Within rev-vdW-DF2, a (100)-oriented RhCaSi surface (space group P4/nmm) (4.1 Å thin film) is found to have a density of electronic states g(E) within roughly 0.2 eV on either side of the Fermi level of 0.918 states/eV per atom.